DFT results

Q: What does HSE06 + one-dimensional multiphonon theory give for Li on Zn's site next to a vacancy of O in InGaZnO4 [P2/m] (with its cations ordered, on the O site with 3 In + 1 Zn neighbours at a mean 2.12 Å, net spin 0 μB at charge +1 and 1 μB at charge 0, in a metastable form at charge +1) (remark: one charge is never the lowest (negative U); from an extrapolated curve; other routes probably dominate; near or past the s-wave limit, so it only shows fast capture; such values missed their lab check badly, and real capture can be far faster)?
A: The direct multiphonon capture cross-section at 300 K (electron capture at charge +1) is 9.4e-15 cm², the direct multiphonon capture cross-section at 150 K (electron capture at charge +1) is 4.9e-16 cm², the direct multiphonon capture cross-section at 450 K (electron capture at charge +1) is 2.8e-14 cm², the direct multiphonon capture coefficient at 300 K (electron capture at charge +1) is 2.2e-07 cm³/s and the activation energy of the capture cross-section near 300 K (electron capture at charge +1) is 0.09 eV.

Task: estimate the r²SCAN ΔSCF on r²SCAN+rVV10 geometries result for a B atom (bonded to 3 Cl, and to O of the surface) of intact adsorbed BCl3 on a-SiO2 functionalized with OH at 4.1 groups/nm² (coverage 0.69 per nm²) (remark: its lab check passed, but had no case like this; one small patch, and a learned potential made the glass; the surface is metastable, as it has a lower form).
Answer: core-level B 1s binding energy (from the vacuum level of the adsorbate-free surface, calibrated to one measured line) 199.11 eV

Q: What does ωB97M-V/SMD//B3LYP-D4 give for the first intermediate in the aqueous cleavage of the Si-N bond of Si(NH2)3-N(SiH3)2 (a cluster model of silicon nitride) by H3PO4 with H3O⁺ (3 further explicit waters, etchant at 1 mol/L, its parts already together, associative path; at this point: adduct)?
A: The Si-N Wiberg bond order (bond to the leaving group) is 0.70, the intrinsic atomic orbital charge on the central Si is 1.73 e, the intrinsic atomic orbital charge on the leaving N is -1.33 e and the Si-O Wiberg bond order (new bond) is 0.63.

Task: estimate the ωB97M(2)//PBE0-D3(BJ) result for the gas-phase reaction Zr(NMe2)3(OSiH3) → Zr(NMe2)2(OSiH3) + NMe2 (remark: not checked against measurements).
Answer: bond dissociation enthalpy at 298 K 372.1 kJ/mol

Q: What does r²SCAN give for a Ga atom (bonded to 4 O; 3.25 Å from the defect) at an O vacancy holding one H (charge +1; as H on metal; the missing O was bonded to 1 In, 1 Ga and 1 Zn; nearest metals Ga at 1.6 Å, In at 2.1 Å, Zn at 2.4 Å, Zn at 3.2 Å and Zn at 3.3 Å) in amorphous In-Ga-Zn-O (In:Ga:Zn = 1:1:2) (remark: such values missed their lab check; a learned potential made the glass)?
A: The quadrupole coupling C_Q of ⁷¹Ga is -18.1 MHz and the field-gradient asymmetry η is 0.56.

Q: What does HSE06 on r²SCAN+rVV10 geometries give for a vacant O site at the 180° domain wall lying in the (110) plane of the polar o-phase (Pca2₁) of Hf0.5Zr0.5O2 (with the tetragonal pattern reversed and the polar layers in register, cations ordered in planes that alternate along c, charge 0, defect at (0.25, 0.75, 0.25) of the non-polar parent's cell, 3-fold O site, one defect per 74 Å² of wall) (remark: not checked against measurements)?
A: The binding energy to the wall (positive if they attract) is 0.316 eV and the size of its energy difference between the two domains is 0.003 eV.

Task: estimate the transition-state theory on optB88-vdW//r²SCAN+rVV10 result for tetrakis(dimethylamido)hafnium adsorbed on a full inhibitor layer of acetylacetone (enol) (bound by Hacac → C5H7O2* + ½ H2; 2.7 per nm²) on bare Cu(111) slab (1.48 nm² cell) (remark: not checked against measurements; includes a rearrangement of the surface; the inhibitors move aside, over an unknown barrier; with estimated vibrations).
Answer: Arrhenius activation energy of molecular desorption (250 °C) 1.48 eV, log10 of the rate constant of molecular desorption in s⁻¹ (150 °C) 4.6, log10 of the rate constant of molecular desorption in s⁻¹ (250 °C) 8.0 and log10 of the rate constant of molecular desorption in s⁻¹ (350 °C) 10.3

Task: estimate the r²SCAN+rVV10 result for GaN(0001), with OH on three in four of the top Ga atoms and H2O on the rest, after adsorbing 1.9 HF per nm² (1.05 nm² cell) (remark: from a provisional projection; the polar slab has an unscreened field; the starting surface has a lower form).
Answer: mean ICOHP of the intact back bonds to N before the modification (surface Ga bonded to 1 F of the added atoms) -5.60 eV and mean ICOHP of the intact back bonds to N after the modification (surface Ga bonded to 1 F of the added atoms) -5.80 eV

Q: What does HSE06 on r²SCAN geometries give for the antiphase domain boundary on (110) in BAs [F-43m] (after sliding sideways from the ideal structure, repeated every 30 Å) (remark: not checked against measurements)?
A: The calculated band gap narrowing is 0.328 eV, the valence band edge relative to the perfect crystal's is 0.042 eV, the conduction band edge relative to the perfect crystal's is -0.286 eV and the calculated band gap without the fault is 1.827 eV.

Q: What does HSE06 (relaxed in HSE06) + transition-state theory with r²SCAN prefactors give for interstitial H in amorphous In-Ga-Zn oxide (In:Ga:Zn = 1:1:4) (156-atom sample no. 4) (remark: a learned potential made the glass; the activation energy is too high, to judge by measurements)?
A: The log10 of the defect's diffusivity in cm²/s (charge +1, at 100 °C) is -15.3, the log10 of the defect's diffusivity in cm²/s (charge +1, at 200 °C) is -12.3, the log10 of the defect's diffusivity in cm²/s (charge +1, at 300 °C) is -10.4 and the log10 of the defect's diffusivity in cm²/s (charge +1, at 400 °C) is -9.1.

Task: estimate the r²SCAN on r²SCAN+rVV10 geometries result for an N atom (in C4H12NSi; bonded to 2 C and Si; accepting an H bond from O) of the adsorbed product of the step O-H* + SiMe2(NMe2)2 → O-SiMe2(NMe2)* + HNMe2 on hydroxylated α-Al2O3(0001) termination with 15.3 μ-OH/nm² (coverage 0.73 per nm²) (remark: the product may have lower forms).
Answer: Bader charge of N (ground state) -1.54 e, Bader charge of N (with the core hole, counting its charge) -1.33 e and adsorbate's gain of Bader electrons with the core hole (which overstates the charge transfer) 0.13

Q: What does r²SCAN-D4//ωB97X-D3(BJ) give for F⁺ fragment ion production via e⁻ + Si(SiH3)F3 → Si(SiH3)F2 + F⁺ + 2e⁻ in the gas phase (remark: not checked against measurements)?
A: The thermochemical threshold energy at 0 K is 24.21 eV.

Q: What does B2GP-PLYP-D3(BJ)//ωB97X-D3(BJ) give for the gas-phase ion-pair formation e⁻ + Ta(SiH3)Cl4 → TaCl4⁺ + SiH3⁻ + e⁻ (remark: not checked against measurements)?
A: The thermochemical threshold energy at 0 K is 7.83 eV.

Q: What does TASK on r²SCAN+rVV10 geometries give for a shorted capacitor of polar (Pca21) ZrO2 (001) between O-ended RuO2(100) electrodes (8 cation planes thick, rutile RuO2 strained to fit the film, abrupt single-domain model, polarization counted from cubic fluorite, polarity named as it started) (remark: not checked against measurements; the film's middle turned into the tetragonal phase; an electrode reconstructed; sensitive to spin)?
A: The out-of-plane electric field in the film (negative if it opposes the polarization) is 0.3 MV/cm.

Q: What does ωB97M-V//ωB97X-D3(BJ) give for gaseous Ir(CH3C(O)CHC(CH2)O)(cod) (cod: 1,5-cyclooctadiene)?
A: The ground-state spin multiplicity is 2.

Task: estimate the HSE06 on r²SCAN+rVV10 geometries result for a free-standing (101) film of 8 cation layers cut from polar orthorhombic (Pca21) HfO2 (polar axis c, with 3 × (O replaced by NH) on each face per 36 Å² cell) (remark: not checked against measurements).
Answer: energy of the crystal that it was cut from relative to the bulk monoclinic (P21/c) phase 72.4 meV per cation